MACE-MPA-0 (machine-learned potential) run on Pb3CGe2 (P-4m2) finished: elastic stiffness coefficient c44 = 21.96 GPa, Poisson's ratio (Voigt–Reuss–Hill average) = 0.339, polycrystalline longitudinal sound velocity = 2.899 km s⁻¹, transverse sound velocity v_t of the polycrystalline aggregate = 1.431 km s⁻¹, Debye temperature (elastic) = 159.4 K
PET-OMat-S (machine-learned potential) run on SnCdS2 (P-3m1) finished: elastic stiffness coefficient c44 = 18.23 GPa, Poisson's ratio (Voigt–Reuss–Hill average) = 0.347, polycrystalline longitudinal sound velocity = 4.110 km s⁻¹, transverse sound velocity v_t of the polycrystalline aggregate = 1.990 km s⁻¹, Debye temperature (elastic) = 233.4 K
SOGGA run on BaCaPt (P4/nmm) finished: elastic stiffness coefficient c44 = 12.16 GPa, Poisson's ratio (Voigt–Reuss–Hill average) = 0.334, polycrystalline longitudinal sound velocity = 2.860 km s⁻¹, transverse sound velocity v_t of the polycrystalline aggregate = 1.429 km s⁻¹, Debye temperature (elastic) = 154.2 K
rigid-ion Morse (force field) run on ZnSc2SnO6 (R3) finished: elastic stiffness coefficient c44 = 83.52 GPa, Poisson's ratio (Voigt–Reuss–Hill average) = 0.289, polycrystalline longitudinal sound velocity = 7.344 km s⁻¹, transverse sound velocity v_t of the polycrystalline aggregate = 4.001 km s⁻¹, Debye temperature (elastic) = 588.7 K